Relaxed structures from a DFT study of PtF adsorbed on Pt(111)

They can include metastable forms and reference structures, such as a clean host or a free molecule. Learned potentials proposed many of the starting structures, and made any amorphous part.

A slab (FPt77), relaxed in rev-vdW-DF2 with the first 38 atoms held:
78
Lattice="12.1874 0 0 -6.0937 10.5546 0 0 0 25" pbc="T T F"
Pt 0 0 6
Pt 4.811 0.555 6
Pt 9.622 1.111 6
Pt 2.245 1.667 6
Pt 7.056 2.222 6
Pt -0.321 2.777 6
Pt 4.49 3.333 6
Pt 9.301 3.889 6
Pt 1.924 4.444 6
Pt 6.735 5 6
Pt -0.641 5.555 6
Pt 4.169 6.111 6
Pt -3.207 6.666 6
Pt 1.604 7.222 6
Pt 6.414 7.777 6
Pt -0.962 8.333 6
Pt 3.849 8.888 6
Pt -3.528 9.444 6
Pt 1.283 9.999 6
Pt 3.207 0.37 8.283
Pt 8.018 0.926 8.283
Pt 0.641 1.481 8.283
Pt 5.452 2.037 8.283
Pt 10.263 2.592 8.283
Pt 2.886 3.148 8.283
Pt 7.697 3.703 8.283
Pt 0.321 4.259 8.283
Pt 5.132 4.814 8.283
Pt -2.245 5.37 8.283
Pt 2.566 5.925 8.283
Pt 7.377 6.481 8.283
Pt 0 7.036 8.283
Pt 4.811 7.592 8.283
Pt -2.566 8.147 8.283
Pt 2.245 8.703 8.283
Pt -5.132 9.258 8.283
Pt -0.321 9.814 8.283
Pt 4.49 10.369 8.283
Pt 1.61 0.186 10.536
Pt 6.416 0.737 10.541
Pt 11.226 1.293 10.538
Pt 8.661 2.404 10.541
Pt 1.286 2.961 10.541
Pt -1.285 4.074 10.535
Pt 0.965 5.738 10.54
Pt -1.605 6.845 10.534
Pt -4.167 7.959 10.542
Pt 0.65 8.513 10.535
Pt 5.455 9.069 10.542
Pt -1.923 9.631 10.534
Pt 2.889 10.175 10.536
Pt 3.86 1.869 10.567
Pt 6.095 3.518 10.554
Pt 3.534 4.627 10.553
Pt 8.32 5.179 10.567
Pt 5.775 6.291 10.553
Pt 3.223 7.386 10.567
Pt 0.01 0.011 12.833
Pt 4.821 0.531 12.839
Pt 9.631 1.109 12.834
Pt 2.231 1.655 12.84
Pt 7.074 2.208 12.83
Pt -0.321 2.782 12.831
Pt 9.334 3.879 12.841
Pt 1.91 4.447 12.829
Pt -0.636 5.561 12.837
Pt -3.176 6.683 12.84
Pt 1.585 7.237 12.841
Pt 6.43 7.8 12.831
Pt -0.956 8.336 12.825
Pt 3.853 8.922 12.842
Pt -3.519 9.448 12.837
Pt 1.29 10.001 12.837
Pt 4.468 3.269 12.869
Pt 6.817 5.012 12.867
Pt 4.13 6.177 12.866
Pt 5.138 4.823 14.785
F 5.145 4.838 16.687

A slab (FPt77), relaxed in rev-vdW-DF2 with the first 38 atoms held:
78
Lattice="12.1874 0 0 -6.0937 10.5546 0 0 0 25" pbc="T T F"
Pt 0 0 6
Pt 4.811 0.555 6
Pt 9.622 1.111 6
Pt 2.245 1.667 6
Pt 7.056 2.222 6
Pt -0.321 2.777 6
Pt 4.49 3.333 6
Pt 9.301 3.889 6
Pt 1.924 4.444 6
Pt 6.735 5 6
Pt -0.641 5.555 6
Pt 4.169 6.111 6
Pt -3.207 6.666 6
Pt 1.604 7.222 6
Pt 6.414 7.777 6
Pt -0.962 8.333 6
Pt 3.849 8.888 6
Pt -3.528 9.444 6
Pt 1.283 9.999 6
Pt 3.207 0.37 8.283
Pt 8.018 0.926 8.283
Pt 0.641 1.481 8.283
Pt 5.452 2.037 8.283
Pt 10.263 2.592 8.283
Pt 2.886 3.148 8.283
Pt 7.697 3.703 8.283
Pt 0.321 4.259 8.283
Pt 5.132 4.814 8.283
Pt -2.245 5.37 8.283
Pt 2.566 5.925 8.283
Pt 7.377 6.481 8.283
Pt 0 7.036 8.283
Pt 4.811 7.592 8.283
Pt -2.566 8.147 8.283
Pt 2.245 8.703 8.283
Pt -5.132 9.258 8.283
Pt -0.321 9.814 8.283
Pt 4.49 10.369 8.283
Pt 11.23 1.292 10.538
Pt 8.663 2.403 10.538
Pt 1.287 2.957 10.535
Pt 6.098 3.519 10.543
Pt -1.28 4.069 10.538
Pt 3.53 4.626 10.539
Pt 8.343 5.184 10.536
Pt 0.965 5.733 10.542
Pt 5.776 6.293 10.54
Pt 3.208 7.405 10.538
Pt 5.45 9.071 10.542
Pt -1.922 9.626 10.546
Pt 2.887 10.181 10.536
Pt 1.606 0.174 10.553
Pt 6.411 0.743 10.553
Pt 3.858 1.847 10.552
Pt -1.595 6.85 10.553
Pt -4.168 7.965 10.553
Pt 0.639 8.51 10.552
Pt 12.171 0.011 12.84
Pt 9.631 1.117 12.833
Pt 2.24 1.684 12.832
Pt 7.082 2.243 12.836
Pt -0.315 2.779 12.834
Pt 4.497 3.364 12.837
Pt 9.312 3.888 12.834
Pt 1.935 4.445 12.836
Pt 6.743 5.01 12.836
Pt -0.628 5.53 12.838
Pt 4.176 6.116 12.834
Pt -3.207 6.649 12.831
Pt 1.629 7.212 12.838
Pt 6.397 7.773 12.838
Pt 3.852 8.889 12.839
Pt 1.31 10.005 12.829
Pt 4.84 0.615 12.859
Pt -0.924 8.288 12.859
Pt -3.575 9.438 12.861
Pt -1.911 9.635 14.807
F -1.919 9.653 16.707
